Calculated properties

Formula	Case	Method	Remark	Result
amorphous In-Ga-Zn-O (In:Ga:Zn = 3:1:2)	In atom (with a share of the trapped electrons; neighbours O at 2.12, 2.15, 2.27 and 2.39 Å; nearest metal In at 2.96 Å; 1.67 Å from the defect) at an O vacancy (charge 0; the missing O was bonded to 2 In and 1 Ga; nearest metals In at 1.7 Å, In at 1.9 Å, Ga at 2.3 Å, In at 3.3 Å and In at 3.7 Å)	LAK ΔSCF on r2SCAN geometries	not checked against measurements; a learned potential made the glass; it may ionize in a larger cell	XPS chemical shift ΔE_b of the In 3d level relative to its mean in the defect-free film -0.68 eV
amorphous InGaZnO4 cooled from the melt at 270 K/ps	In atom (with a share of the trapped electrons; neighbours O at 2.04, 2.14, 2.32 and 2.46 Å; nearest metal In at 2.84 Å; 3.39 Å from the defect) at interstitial H (charge -1; as a hydroxyl; nearest metals Ga at 2.3 Å, Ga at 2.3 Å, Zn at 2.4 Å, Zn at 2.5 Å and In at 3.2 Å)	r2SCAN ΔSCF	not checked against measurements; a learned potential made the glass; metals trap two of the electrons, and in HSE06 such forms are almost never as stable as charge +1; includes a lasting rearrangement of the glass; without the cell's charged background, about 0.2 eV higher per unit of positive charge	XPS chemical shift ΔE_b of the In 3d level relative to its mean in the defect-free film -0.36 eV
amorphous In-Ga-Zn-O (In:Ga:Zn = 2:1:1)	In atom (neighbours O at 2.10, 2.15, 2.19, 2.38 and 2.56 Å; H at 1.90 Å; nearest metal In at 3.02 Å; 1.9 Å from the defect) at interstitial H (charge -1; as H on metal; nearest metals In at 1.9 Å, In at 2.0 Å, Ga at 3.2 Å, Ga at 3.3 Å and In at 3.3 Å)	HSE06 ΔSCF on r2SCAN geometries	not checked against measurements; a learned potential made the glass; usually not the lowest form at this charge; without the cell's charged background, about 0.2 eV higher per unit of positive charge	XPS chemical shift ΔE_b of the In 3d level relative to its mean in the defect-free film 0.28 eV
amorphous In-Zn oxide (In:Zn = 5:1)	In atom (with a share of the trapped electrons; neighbours O at 2.19, 2.24, 2.27, 2.29 and 2.40 Å; nearest metal In at 2.99 Å; 2.01 Å from the defect) at an O vacancy (charge 0; the missing O was bonded to 4 In; nearest metals In at 1.8 Å, In at 2.0 Å, In at 2.8 Å, In at 2.8 Å and In at 3.7 Å)	HSE06 ΔSCF on r2SCAN geometries	not checked against measurements; a learned potential made the glass; the structure isn't a minimum in HSE06; it may ionize in a larger cell; includes a lasting rearrangement of the glass	XPS chemical shift ΔE_b of the In 3d level relative to its mean in the defect-free film -0.82 eV
a-In2O3	In atom (neighbours O at 2.06, 2.11, 2.14 and 2.17 Å; H at 1.88 Å; nearest metal In at 3.17 Å; 1.88 Å from the defect) at an O vacancy holding two H (charge +2; as one H on metal and a hydroxyl; the missing O was bonded to 4 In; nearest metals In at 2.1 Å, In at 2.5 Å, In at 2.8 Å, In at 2.9 Å and In at 3.5 Å)	LAK ΔSCF on r2SCAN geometries	not checked against measurements; a learned potential made the glass; without the cell's charged background, about 0.2 eV higher per unit of positive charge	XPS chemical shift ΔE_b of the In 3d level relative to its mean in the defect-free film 0.30 eV
amorphous In-Ga-Zn-O (In:Ga:Zn = 5:1:3)	metal atom (of those within 4 Å) whose 1s level changes most at an O vacancy (charge +2)	HSE06 ΔSCF on r2SCAN geometries	not checked against measurements; a learned potential made the glass; without the cell's charged background, about 0.2 eV higher per unit of positive charge; some sites aren't minima in HSE06; some sites include a lasting rearrangement of the glass	average In 3d binding energy shift for 10 sites occupied by In, with respect to the In average in the defect-free film 0.42 eV; In 3d BE shift vs. the defect-free film's In mean (lowest of 10 In sites) 0.15 eV; maximum ΔE_B(In 3d) over 10 In-occupied sites, referenced to the mean for In in the defect-free film 1.15 eV
amorphous In-Ga-Zn-O (In:Ga:Zn = 1:1:2)	nearest metal to an H on metal at an O vacancy holding two H (charge 0)	HSE06 ΔSCF on r2SCAN geometries	not checked against measurements; a learned potential made the glass; some sites include a lasting rearrangement of the glass	average In 3d binding energy shift for 5 sites occupied by In, with respect to the In average in the defect-free film 0.30 eV; In 3d BE shift vs. the defect-free film's In mean (lowest of 5 In sites) 0.12 eV; maximum ΔE_B(In 3d) over 5 In-occupied sites, referenced to the mean for In in the defect-free film 0.67 eV; dispersion (1 s.d.) of indium 3d core-level shifts among the 5 such sites occupied by indium 0.22 eV; average Zn 2p binding energy shift for 4 sites occupied by Zn, with respect to the Zn average in the defect-free film 0.02 eV; Zn 2p BE shift vs. the defect-free film's Zn mean (lowest of 4 Zn sites) -0.57 eV
In-Ga-O in the amorphous phase (In:Ga at. ratio 3:1)	In atom (with a share of the trapped electrons; neighbours O at 2.08, 2.22, 2.26 and 2.29 Å; nearest metal In at 2.88 Å; 1.91 Å from the defect) at an O vacancy (charge 0; the missing O was bonded to 3 In and 1 Ga; nearest metals In at 1.9 Å, In at 2.2 Å, In at 2.5 Å, Ga at 3.1 Å and Ga at 3.5 Å)	HSE06 ΔSCF on r2SCAN geometries	not checked against measurements; a learned potential made the glass; it may ionize in a larger cell; includes a lasting rearrangement of the glass	XPS chemical shift ΔE_b of the In 3d level relative to its mean in the defect-free film -0.58 eV
In-Ga-O in the amorphous phase (In:Ga at. ratio 1:1)	In atom (neighbours O at 2.07, 2.12, 2.16, 2.22, 2.42 and 2.48 Å; nearest metal Ga at 3.01 Å; 2.65 Å from the defect) at an O vacancy (charge +2; the missing O was bonded to 2 In and 1 Ga; nearest metals Ga at 2.5 Å, In at 2.5 Å, In at 2.6 Å, Ga at 2.7 Å and In at 3.4 Å)	HSE06 ΔSCF on r2SCAN geometries	not checked against measurements; a learned potential made the glass; without the cell's charged background, about 0.2 eV higher per unit of positive charge	XPS chemical shift ΔE_b of the In 3d level relative to its mean in the defect-free film 0.43 eV
In-Zn-O in the amorphous phase (In:Zn at. ratio 1:5)	In atom (neighbours O at 2.08, 2.09, 2.17, 2.18 and 2.25 Å; nearest metal Zn at 2.92 Å), quenched structure 1, no defects	r2SCAN ΔSCF	not checked against measurements; a learned potential made the glass	XPS chemical shift ΔE_b of the In 3d level relative to its mean in the defect-free film -0.14 eV
amorphous In-Ga-Zn-O (In:Ga:Zn = 5:1:6)	In atom (neighbours O at 2.10, 2.15, 2.19, 2.30, 2.36 and 2.38 Å; nearest metal Zn at 3.07 Å; 2.57 Å from the defect) at interstitial H (charge +1; as a hydroxyl; nearest metals Zn at 2.5 Å, In at 2.6 Å, In at 2.7 Å, In at 3.1 Å and Ga at 3.2 Å)	HSE06 ΔSCF on r2SCAN geometries	not checked against measurements; a learned potential made the glass; without the cell's charged background, about 0.2 eV higher per unit of positive charge	XPS chemical shift ΔE_b of the In 3d level relative to its mean in the defect-free film 0.42 eV
amorphous In-Ga-Zn-O (In:Ga:Zn = 3:2:1)	In atom (with a share of the trapped electrons; neighbours O at 2.20, 2.22, 2.23, 2.41 and 2.61 Å; nearest metal Ga at 2.82 Å; 6.3 Å from the defect) at an O vacancy holding one H (charge -1; as H on metal; the missing O was bonded to 3 In and 1 Ga; nearest metals Ga at 2.0 Å, In at 2.3 Å, In at 2.3 Å, In at 2.8 Å and Zn at 3.5 Å)	r2SCAN ΔSCF	not checked against measurements; a learned potential made the glass; it may ionize in a larger cell; metals trap two of the electrons, and in HSE06 such forms are almost never as stable as charge +1; includes a lasting rearrangement of the glass; without the cell's charged background, about 0.2 eV higher per unit of positive charge	XPS chemical shift ΔE_b of the In 3d level relative to its mean in the defect-free film -0.82 eV
In-Zn-O in the amorphous phase (In:Zn at. ratio 1:1)	In atom (with a share of the trapped electrons; neighbours O at 2.06, 2.20, 2.43 and 2.46 Å; nearest metal Zn at 2.79 Å; 1.67 Å from the defect) at an O vacancy (charge 0; the missing O was bonded to 1 In and 3 Zn; nearest metals In at 1.7 Å, Zn at 1.7 Å, Zn at 1.7 Å, Zn at 2.6 Å and Zn at 3.3 Å)	LAK ΔSCF on r2SCAN geometries	not checked against measurements; a learned potential made the glass	XPS chemical shift ΔE_b of the In 3d level relative to its mean in the defect-free film -0.09 eV
amorphous In-Ga-Zn-O (In:Ga:Zn = 1:3:2)	In atom (neighbours O at 2.05, 2.06, 2.08 and 2.11 Å; nearest metal Zn at 3.10 Å; 3.49 Å from the defect) at interstitial H (charge +1; as a hydroxyl; nearest metals Zn at 2.5 Å, In at 2.7 Å, Zn at 2.8 Å, Ga at 3.0 Å and Zn at 3.0 Å)	LAK ΔSCF on r2SCAN geometries	not checked against measurements; a learned potential made the glass; without the cell's charged background, about 0.2 eV higher per unit of positive charge	XPS chemical shift ΔE_b of the In 3d level relative to its mean in the defect-free film 0.07 eV
amorphous In-Ga-Zn-O (In:Ga:Zn = 10:1:1)	In atom (neighbours O at 2.19, 2.20, 2.24, 2.24 and 2.24 Å; H at 1.85 Å; nearest metal In at 3.28 Å; 1.85 Å from the defect) at interstitial H (charge -1; as H on metal; nearest metals In at 1.9 Å, In at 2.3 Å, In at 2.9 Å, Ga at 3.1 Å and Ga at 3.4 Å)	HSE06 ΔSCF on r2SCAN geometries	not checked against measurements; a learned potential made the glass; usually not the lowest form at this charge; without the cell's charged background, about 0.2 eV higher per unit of positive charge	XPS chemical shift ΔE_b of the In 3d level relative to its mean in the defect-free film -0.06 eV
In-Zn-O in the amorphous phase (In:Zn at. ratio 1:2)	In atom (with a share of the trapped electrons; neighbours O at 2.08, 2.13, 2.20 and 2.26 Å; nearest metal In at 2.82 Å; 4.81 Å from the defect) at an O vacancy holding one H (charge -1; as H on metal; the missing O was bonded to 1 In and 2 Zn; nearest metals Zn at 1.8 Å, Zn at 2.0 Å, In at 2.2 Å, In at 3.2 Å and Zn at 3.3 Å)	r2SCAN ΔSCF	not checked against measurements; a learned potential made the glass; it may ionize in a larger cell; metals trap two of the electrons, and in HSE06 such forms are almost never as stable as charge +1; without the cell's charged background, about 0.2 eV higher per unit of positive charge	XPS chemical shift ΔE_b of the In 3d level relative to its mean in the defect-free film -0.30 eV
amorphous In-Ga-Zn oxide (In:Ga:Zn = 1:2:1)	In atom (neighbours O at 2.08, 2.10, 2.10, 2.16, 2.22 and 2.48 Å; nearest metal In at 3.20 Å), defect-free, quenched sample 4	HSE06 ΔSCF on r2SCAN geometries	not checked against measurements; a learned potential made the glass	XPS chemical shift ΔE_b of the In 3d level relative to its mean in the defect-free film -0.31 eV
In-Ga-O in the amorphous phase (In:Ga at. ratio 1:2)	In atom (with a share of the trapped electrons; neighbours O at 2.06, 2.18, 2.21 and 2.35 Å; nearest metal In at 2.77 Å; 3.78 Å from the defect) at interstitial H (charge -1; as a hydroxyl; nearest metals Ga at 2.3 Å, Ga at 2.5 Å, In at 2.7 Å, Ga at 2.9 Å and In at 3.1 Å)	r2SCAN ΔSCF	not checked against measurements; a learned potential made the glass; metals trap two of the electrons, and in HSE06 such forms are almost never as stable as charge +1; without the cell's charged background, about 0.2 eV higher per unit of positive charge	XPS chemical shift ΔE_b of the In 3d level relative to its mean in the defect-free film -0.33 eV
pseudomorphic In0.5Ga0.5As on InP(001)	In atom (bonded to 4 P at 2.55 to 2.56 Å; 6.7 Å into the InP from the interface) in a stack	HSE06 ΔSCF	atoms' shifts narrowly missed their lab check; one small model of the interface; the alloy is an ordered stand-in; includes this model's interface dipole	ΔE_B(In 3d) referenced to the average line position inside the In0.5Ga0.5As 0.15 eV
amorphous In-Ga-Zn-O (In:Ga:Zn = 4:1:1)	In atom (with a share of the trapped electrons; neighbours O at 2.13, 2.18 and 2.21 Å; nearest metal In at 2.74 Å; 2.69 Å from the defect) at interstitial H (charge -1; as a hydroxyl; nearest metals Ga at 2.5 Å, In at 2.6 Å, In at 2.7 Å, Ga at 2.8 Å and In at 3.1 Å)	HSE06 ΔSCF on r2SCAN geometries	not checked against measurements; a learned potential made the glass; metals trap two of the electrons, and in HSE06 such forms are almost never as stable as charge +1; includes a lasting rearrangement of the glass; without the cell's charged background, about 0.2 eV higher per unit of positive charge	XPS chemical shift ΔE_b of the In 3d level relative to its mean in the defect-free film -0.09 eV
amorphous In-Ga-Zn-O (In:Ga:Zn = 2:1:3)	In atom (neighbours O at 2.15, 2.15, 2.21 and 2.28 Å; H at 1.75 Å; nearest metal Zn at 2.87 Å; 1.75 Å from the defect) at interstitial H (charge -1; as H on metal; nearest metals In at 1.8 Å, In at 2.5 Å, In at 2.9 Å, In at 3.2 Å and Zn at 3.3 Å)	HSE06 ΔSCF on r2SCAN geometries	not checked against measurements; a learned potential made the glass; usually not the lowest form at this charge; without the cell's charged background, about 0.2 eV higher per unit of positive charge	XPS chemical shift ΔE_b of the In 3d level relative to its mean in the defect-free film -0.10 eV
amorphous In-Ga-Zn-O (In:Ga:Zn = 2:2:1)	In atom (neighbours O at 2.02, 2.09, 2.21, 2.30, 2.32 and 2.34 Å; nearest metal Ga at 3.04 Å; 2.71 Å from the defect) at interstitial H (charge +1; as a hydroxyl; nearest metals In at 2.3 Å, In at 2.6 Å, In at 2.7 Å, In at 2.7 Å and Ga at 3.0 Å)	r2SCAN ΔSCF	not checked against measurements; a learned potential made the glass; includes a lasting rearrangement of the glass; without the cell's charged background, about 0.2 eV higher per unit of positive charge	XPS chemical shift ΔE_b of the In 3d level relative to its mean in the defect-free film 0.08 eV
amorphous In-Ga-Zn oxide (In:Ga:Zn = 2:1:2)	In atom (neighbours O at 2.01, 2.06, 2.16 and 2.22 Å; nearest metal Zn at 3.02 Å; 2.54 Å from the defect) at an O vacancy (charge +2; the missing O was bonded to 3 In; nearest metals In at 2.5 Å, In at 2.5 Å, In at 2.5 Å, In at 3.3 Å and Zn at 3.4 Å)	HSE06 ΔSCF on r2SCAN geometries	not checked against measurements; a learned potential made the glass; includes a lasting rearrangement of the glass; without the cell's charged background, about 0.2 eV higher per unit of positive charge	XPS chemical shift ΔE_b of the In 3d level relative to its mean in the defect-free film 0.88 eV